hybrid DFT (HSE06) gives an isolated sheet of WTe₂ an electron affinity χ of 3.3 eV.
HSE06@PBE gives θ-Al₂O₃(100) (11.5 Å thick) an electron affinity χ of 2.2 eV. When Al2O3 (phase not stated) is measured, the electron affinity is 1 eV.
DFT-PBE predicts that the (001) surface of TiO2 (space group Pnma) (9.1 Å film) has an electron affinity χ of 4.1 eV. As measured, TiO2 (rutile, P42/mnm) has an electron affinity of 4 eV (single crystal, vacuum-reduced n-type, derived using Au work function 4.9 eV, Au Schottky barrier height).
DFT (LDA) predicts that Li₂CaSiO₄(100) (space group No. 121) (12.6 Å thick) (remark: doubtful: the cell may not be fully relaxed) has an electron affinity χ of 3.3 eV.